Within r2SCAN, Ta4Pt5Sn5 (I-4) is found to have a mean Bader basin volume (Ta) of 15.4 Å³, a mean Bader basin volume (Pt) of 26.0 Å³ and a mean Bader basin volume (Sn) of 21.8 Å³.